Crystal & Symmetry & System & Functional & Remark & Result \\
\hline
V_As defect in the interface region of Al$_{2}$O$_{3}$ on In$_{0.5}$Ga$_{0.5}$As(110) & - & 3.1 Å into the In0.5Ga0.5As from interface 1, the upper (110) face of In0.5Ga0.5As against Al2O3, at a site bonded to 2 Ga + 2 In, Fermi level at the VBM of In0.5Ga0.5As, against grey As & HISS & one site in one model; includes a wider rearrangement of the stack; not converged with the cell's size; not checked against measurements & formation energy (charge -1) 3.07 eV; formation energy (charge -2) 4.38 eV; formation energy (charge -3) 5.55 eV \\
zinc-blende InP & F$\bar{4}$3m, #216 & complex of a substitutional Be impurity at the In site and a substitutional N impurity at the P site, charge +2, Cs symmetry, further mode above the host's phonon bands: the 3rd highest of 4, largest on a P with 4 In as neighbours & r²SCAN & - & harmonic wavenumber 354 cm-1 \\
gas-phase reaction Ta(CH$_{3}$O)$_{3}$Cl$_{2}$ + CH$_{3}$OH → Ta(CH$_{3}$O)$_{4}$Cl + HCl & - & - & ωB97X-D3(BJ) & - & Ta-Cl distance (reacting bond in the first reactant) 2.42 Å; Ta-Cl Mayer bond order (reacting bond in the first reactant) 0.85; Hirshfeld charge on the Ta in the first reactant 0.79 e; H-O distance (reacting bond in the second reactant) 0.96 Å; H-O Mayer bond order (reacting bond in the second reactant) 0.98 \\
adsorbate-free β-Si$_{3}$N$_{4}$(0001) surface & - & band of the C-H stretch of CH3 bonded to two Si (the 2nd highest in wavenumber of 3 such; one mode per cell) at the reacting site after the step SiMe3(NMe2) → SiMe3* + NMe2*, cell covering 1.5 square nanometres & GGA-PBEsol & such values missed their lab check in r2SCAN+rVV10; the product may have lower forms & harmonic wavenumber 2887 cm-1 \\
Mo & Im-3m & free-standing 1.18 nm thick (111) film, 13 atomic layers, with 5.8 H atoms/nm² adsorbed in an ordered layer on the top face, 300 K, current along [1-21] & RPBE on rescaled r2SCAN geometries & not checked against measurements & ballistic conductance per width 7.28 G₀/nm; ballistic conductance per cross-sectional area 0.474 ×10¹⁵ S/m²; ratio to the bulk's ballistic conductance per area 0.392; ratio to the bulk's conductivity (at the same constant relaxation time) 0.126; ratio to the clean film's ballistic conductance (along the same crystal direction) 0.948 \\
SiH$_{3}$CH$_{3}$ adsorbate on the NiSi(111) slab with mixed Ni–Si termination and a pre-existing adlayer of 2.6 PF$_{3}$ units per nm² & - & 1.16 nm² of surface per periodic cell & rev-vdW-DF2 & this method missed its lab check on clean surfaces & adsorption energy (negative if bound) -0.39 eV; change in adsorption energy from the clean surface (positive if weaker) -0.01 eV \\
CTa$_{2}$ & P$\bar{3}$m1, #164 & interstitial Os atom & RPBE on r2SCAN geometries & not checked against measurements; a lower, disordered structure isn't counted & solution energy (against bulk Os) 6.85 eV \\
Ag adatom on Nb(100) & - & - & r2SCAN+rVV10 & - & distance to the nearest Nb atom (at the easiest hop's saddle) 2.77 Å; height above the clean surface's outermost atom (at the easiest hop's saddle) 2.35 Å; Bader charge (at the easiest hop's saddle) -0.53 e; magnitude of its Hirshfeld spin moment (at the easiest hop's saddle) 0.00 μB \\
the aqueous cleavage of the Ge-O bond of Ge(GeH3)3-OGeH3 (a cluster model of germanium's native oxide) by HF with H3O⁺ & - & 3 further explicit waters, etchant at 1 mol/L, its parts already together, associative path & PBE0-D3(BJ)/SMD//B3LYP-D4 & this method missed its lab check; the change with temperature is unreliable & log10 of the Eyring rate per bond in s⁻¹ (80 °C, 1 mol/L of preassociated etchant) 8.3 \\
amorphous In-Ga-Zn oxide (In:Ga:Zn = 4:1:1) & - & O atom (bonded to 4 In at 2.15 to 2.28 Å), defect-free, quenched sample 6 & HSE06 on r2SCAN geometries & such values missed their lab check; a learned potential made the glass & quadrupole coupling C_Q of ¹⁷O -4.59 MHz \\
reaction Al(CH3)3* → Al(CH3)2* + CH3* on Rh(111) precovered with 1.3 hfac per nm² & - & 1.57 nm² cell, hfac: hexafluoroacetylacetonate & RPBE//rev-vdW-DF2 & an adsorbed state may be short-lived & activation barrier from the adsorbed reactant 0.10 eV \\
rhombohedral AlLaO$_{3}$ & - & complex of a substitutional Mg impurity at the Al site and a vacancy on the Al sublattice, most stable geometry for each charge state & HSE & rough, as the host's stress is far from linear; the pair may not be bound; not checked against measurements & lowest principal value of the elastic dipole (positive if it expands the crystal) (charge -4, Fermi level at the valence band top) 20.5 eV; middle principal value of the elastic dipole (positive if it expands the crystal) (charge -4, Fermi level at the valence band top) 23.7 eV; highest principal value of the elastic dipole (positive if it expands the crystal) (charge -4, Fermi level at the valence band top) 24.4 eV \\
amorphous SiO$_{2}$/amorphous InGaZnO$_{4}$ heterostructure & - & O atom (bonded to 2 Ga at 1.85 to 1.86 Å and 1 Zn at 2.14 Å; 3.2 Å from the defect's centre; 3.5 Å into the amorphous InGaZnO4 from the interface) at an O vacancy with added S (charge 0; 0.7 Å into the amorphous InGaZnO4 from the interface) in a stack & HSE06 ΔSCF & atoms' shifts narrowly missed their lab check; one small model of the interface & core-level O 1s binding-energy shift (relative to the mean line inside the amorphous InGaZnO4 without the defect) 0.06 eV \\
baddeleyite-type HfO$_{2}$ & - & complex of a substitutional Ca impurity at the Hf site and a substitutional Nb impurity at the Hf site, charge -2, spin 1/2, about C1 symmetry, nucleus: Nb with 7 O at 1.95 to 2.27 Å, part of the defect and with the most spin & HSE & - & net spin on the atom (in its Voronoi cell) 0.759 electrons; net s spin on the atom (in its PAW sphere) 0.005 electrons; net p spin on the atom (in its PAW sphere) 0.006 electrons; net d spin on the atom (in its PAW sphere) 0.741 electrons \\
amorphous In-Ga-Zn oxide (In:Ga:Zn = 2:3:1) & - & In atom (bonded to 6 O; 3.99 Å from the defect) at an O vacancy holding one H (charge +1; as H on metal; the missing O was bonded to 2 In and 2 Ga; nearest metals Ga at 1.9 Å, Ga at 2.2 Å, In at 2.4 Å, In at 2.4 Å and Zn at 3.5 Å) & r²SCAN & not checked against measurements; a learned potential made the glass; without the cell's charged background, about 0.2 eV higher per unit of positive charge; with the core hole its sign may differ & initial-state In 1s binding-energy shift (relative to its element's mean in the defect-free film) -0.03 eV; initial-state In 1s binding-energy shift (relative to the same atom without the defect) 0.14 eV \\
glassy ZnSnO$_{3}$ & - & reaction Zn-O + HF → Zn-F + H-O of one molecule with one Zn-O bond, at one 2.07 Å bond between the attacked Zn (bonded to 4 O) and the leaving O (bonded to 3 Zn and 1 Sn, at 97°, 111° and 125° to the bond), selected for its low transition state & r2SCAN+rVV10 & a learned potential made the glass; the molecule falls apart with no barrier & computed gap of the cell at Γ (in the product) 1.24 eV \\
RuTi & Pm-3m & Mg migration by the vacancy mechanism, on Ti's site, paired with a vacancy of Ti & r²SCAN & not checked against measurements; an upper bound; activation energies built on it missed their lab check & migration barrier (in all three dimensions) 2.63 eV; top of the highest hop in which the guest moves (above the lowest guest-vacancy pair) 2.09 eV \\
unsupported ML h-BN & - & one impact of a neutral 25 eV Cl atom, 0° incidence (along the surface normal), flight line 0.71 Å from B and 0.73 Å from N in the top plane, slab temperature 0 K, depth = distance below the highest host atom, negative if above & r2SCAN molecular dynamics & one trajectory, not a mean & kinetic energy of the slab (at 52.8 fs) 8.03 eV; kinetic energy of the slab (at 93.8 fs) 11.26 eV; kinetic energy of the slab (at 129.8 fs) 9.72 eV; kinetic energy of the slab (at 161 fs) 12.60 eV; kinetic energy of the slab (at 241.3 fs) 10.89 eV; kinetic energy of the slab (at 283.2 fs) 10.06 eV \\
silicon-doped AlSb (F-43m) with a dopant concentration of 2.7×10²⁰ atoms/cm³ (1.56% of the aluminum replaced) & - & periodic impurity array (q = 0), undoped r2SCAN+rVV10 latt. params., w/o SOC & TASK on r2SCAN geometries & not checked against measurements & magnetic moment per dopant 0.82 μB; magnetic moment on Si 0.13 μB; magnetic moment on Si's neighbors 0.21 μB \\
gaseous Bi2(Et)4 & - & from the crystal with space group P21/c, Z = 2 per primitive cell & rev-vdW-DF2 & - & dipole moment 0.12 D; lowest harmonic wavenumber 18 cm-1; mean Bi-Bi bond length 3.022 Å; mean Bi-C bond length 2.311 Å \\
monoclinic ZrO2 & P21/c & Mg on Zr's site next to interstitial H, charge 0, spin 1/2, about C1 symmetry, nucleus: O with 1 Mg at 2.12 Å and 3 Zr at 2.15 to 2.26 Å, 2.61 Å from the atom with the most spin & HSE & this charge is never the stable one & principal ¹⁷O hyperfine value (smallest in size) 0.10 MHz; principal ¹⁷O hyperfine value (middle in size) 0.34 MHz; principal ¹⁷O hyperfine value (largest in size) -15.4 MHz; core-polarization part of the isotropic ¹⁷O hyperfine coupling 4.17 MHz \\
SiC & F-43m & Ga on Si's site at the C core of the 90° Shockley partial, Burgers vector 1/6⟨112⟩, line along ⟨110⟩, glide plane (111), core structure: glide set, with the double-period reconstruction, one defect per 12.3 Å of line & r²SCAN & this method missed its lab check in Si & binding energy to the dislocation (positive if they attract, Fermi level 0.52 eV above the valence band) 0.53 eV; binding energy to the dislocation (positive if they attract, Fermi level 1.72 eV above the valence band) 0.53 eV \\
CW$_{2}$ & P$\bar{3}$1m, #162 & substitutional Sn impurity at the C site, most favorable crystallographically distinct site & r²SCAN & - & Bader charge of Sn -0.02 e; magnetic moment of Sn 0 μB; relaxation volume 18.0 Å³; shortest Sn-W distance 2.45 Å \\
wurtzite GaN & P6$_{3}$mc, #186 & substitutional Os impurity at the Ga site, charge +3, spin 1, about C3v symmetry, nucleus: Os with 4 N at 1.86 to 1.88 Å, part of the defect and with the most spin & PBEsol on HSE06 geometries & transition-metal guests' couplings missed their lab check; the orbital term is left out, and may be large; the isotropic part lacks core polarization & axial ¹⁸⁹Os hyperfine coupling b (A∥ = a + 2b) 5.13 MHz \\